low-density amorphous InGaZnO$_4$ (5.53 g/cm³), O atom (neighbours Ga at 1.83 Å (which has 4 O), Zn at 2.05 Å (4 O), In at 2.31 Å (4 O), In at 2.60 Å (6 O); 3.31 Å from the defect) at an O vacancy holding one H (charge 0; as H on metal; the missing O was bonded to 2 In and 1 Ga; nearest metals In at 1.7 Å, In at 2.1 Å, Ga at 2.9 Å, Zn at 3.0 Å and Ga at 3.1 Å)
functional: DFT-r2SCAN
remark: a learned potential made the glass; it may ionize in a larger cell; this form is never the stable one in HSE06
integrated s spin density within the atom's PAW sphere: 0.006 electrons
p spin population ρ$_p$ inside the atom's PAW sphere: 0.040 electrons